r2SCAN+rVV10 run on Er-doped antipolar orthorhombic Pbca ZrO2 with 6.25% Er on the cation sites and 1.56% charge-compensating O vacancies on the O sites, epitaxially strained to the (111) plane of the polar phase at -2% biaxial strain, in its own lowest-energy orientation, single Zr30Er2O63 SQS (remark: not checked against measurements) finished: short lattice constant of the pseudocubic cell = 5.013 Å, intermediate axis length of the pseudocubic unit cell = 5.077 Å, long-axis lattice parameter of the pseudocubic cell = 5.231 Å
LDA run on Be-doped antipolar orthorhombic Pbca HfO2 with 3.12% Be on the cation sites and 1.56% charge-compensating O vacancies on the O sites, epitaxially strained to the (111) plane of the polar phase at -2% biaxial strain, in its own lowest-energy orientation, single Hf31BeO63 SQS (remark: not checked against measurements) finished: short lattice constant of the pseudocubic cell = 4.928 Å, intermediate axis length of the pseudocubic unit cell = 4.953 Å, long-axis lattice parameter of the pseudocubic cell = 5.137 Å
PBEsol run on antipolar orthorhombic (Pbca) HfO2 with Sc on 6.25% of the cation sites and Mo on 3.12% of the cation sites, stress-free, one quasi-random Hf29Sc2MoO64 cell (remark: not checked against measurements) finished: short lattice constant of the pseudocubic cell = 4.981 Å, intermediate axis length of the pseudocubic unit cell = 5.040 Å, long-axis lattice parameter of the pseudocubic cell = 5.209 Å
HSE06 run on 3.12 cat.% La + 3.12 cat.% Y co-doped tetragonal HfO2 (P42/nmc) with compensating O vacancies on 1.56% of O sites, σ = 0, single SQS configuration, Hf30LaYO63 (remark: not checked against measurements; the tetragonal cell is distorted, and is tetragonal only on average) finished: short lattice constant of the pseudocubic cell = 5.102 Å, intermediate axis length of the pseudocubic unit cell = 5.105 Å, long-axis lattice parameter of the pseudocubic cell = 5.186 Å
r2SCAN run on Sc-doped antipolar orthorhombic Pbca Hf0.75Zr0.25O2 with 12.5% Sc on the cation sites and 3.12% charge-compensating O vacancies on the O sites, σ = 0, single SQS configuration, Hf21Zr7Sc4O62 (remark: not checked against measurements) finished: short lattice constant of the pseudocubic cell = 5.027 Å, intermediate axis length of the pseudocubic unit cell = 5.099 Å, long-axis lattice parameter of the pseudocubic cell = 5.207 Å
r2SCAN run on polar orthorhombic (Pca21) ZrO2 with Be on 3.12% of the cation sites and compensating vacancies on 1.56% of the O sites, clamped to the polar phase's (001) plane at 0% biaxial strain, in its own lowest orientation, one quasi-random Zr31BeO63 cell (remark: not checked against measurements) finished: short lattice constant of the pseudocubic cell = 5.089 Å, intermediate axis length of the pseudocubic unit cell = 5.090 Å, long-axis lattice parameter of the pseudocubic cell = 5.286 Å
r2SCAN run on Gd-doped antipolar orthorhombic Pbca HfO2 with 12.5% Gd on the cation sites and 3.12% charge-compensating O vacancies on the O sites, epitaxially strained to the (111) plane of the polar phase at 0% biaxial strain, in its own lowest-energy orientation, single Hf28Gd4O62 SQS (remark: not checked against measurements) finished: short lattice constant of the pseudocubic cell = 5.067 Å, intermediate axis length of the pseudocubic unit cell = 5.139 Å, long-axis lattice parameter of the pseudocubic cell = 5.247 Å
r2SCAN+rVV10 run on N-doped m-Hf0.5Zr0.5O2 (P21/c), 3.12% of anion sites substituted, with 1.56% compensating O vacancies, epitaxially strained to the (001) plane of the polar phase at -2% biaxial strain, in its own lowest-energy orientation, single Hf16Zr16O61N2 SQS (remark: not checked against measurements) finished: short lattice constant of the pseudocubic cell = 4.941 Å, intermediate axis length of the pseudocubic unit cell = 5.143 Å, long-axis lattice parameter of the pseudocubic cell = 5.366 Å
r2SCAN+rVV10 run on Pca2₁ ZrO2 with 6.25% Ba on cation sites, compensated by vacancies on 3.12% of O sites, epitaxially strained to the (001) plane of the polar phase at 0% biaxial strain, in its own lowest-energy orientation, single Zr30Ba2O62 SQS (remark: not checked against measurements) finished: short lattice constant of the pseudocubic cell = 5.056 Å, intermediate axis length of the pseudocubic unit cell = 5.143 Å, long-axis lattice parameter of the pseudocubic cell = 5.315 Å
PBEsol run on Pca2₁ Hf0.5Zr0.5O2 with 6.25% Mg on cation sites, compensated by vacancies on 3.12% of O sites, epitaxially strained to the (001) plane of the polar phase at -2% biaxial strain, in its own lowest-energy orientation, single Hf15Zr15Mg2O62 SQS (remark: not checked against measurements) finished: short lattice constant of the pseudocubic cell = 4.939 Å, intermediate axis length of the pseudocubic unit cell = 5.110 Å, long-axis lattice parameter of the pseudocubic cell = 5.247 Å
r2SCAN+rVV10 run on (Sc, Cl)-codoped Pbcn ZrO2 with 6.25% of the cations replaced by Sc and 3.12% of the anions by Cl, σ = 0, single SQS configuration, Zr30Sc2O62Cl2 (remark: not checked against measurements) finished: short lattice constant of the pseudocubic cell = 5.042 Å, intermediate axis length of the pseudocubic unit cell = 5.219 Å, long-axis lattice parameter of the pseudocubic cell = 5.647 Å
r2SCAN run on t-phase ZrO2 (space group P42/nmc) with 6.25 cation% Sr and 12.5 cation% Ta, σ = 0, single SQS configuration, Zr26Ta4Sr2O64 (remark: not checked against measurements; the tetragonal cell is distorted, and is tetragonal only on average) finished: short lattice constant of the pseudocubic cell = 5.110 Å, intermediate axis length of the pseudocubic unit cell = 5.135 Å, long-axis lattice parameter of the pseudocubic cell = 5.348 Å